Calculated properties

## hydroxylated (-111) face of monoclinic-phase ZrO2 bearing 4.5 bridging OH groups per square nanometer, N atom (bonded to 2 C and Zr; one of 2 alike) of intact adsorbed Zr(NEtMe)4, 0.75 nm⁻² coverage
r2SCAN ΔSCF on r2SCAN+rVV10 geometries results
remark: not checked against measurements; a bond of the surface opens
N 1s core-electron binding energy shift ΔCEBE relative to N with 2 C and Zr as bonded neighbours in Zr(NEtMe)4 vapour: -0.51 eV
initial-state part of the N 1s shift (relative to N bonded to 2 C and Zr in gaseous Zr(NEtMe)4): 0.42 eV
final-state (screening) part of the N 1s shift (relative to N bonded to 2 C and Zr in gaseous Zr(NEtMe)4): -0.93 eV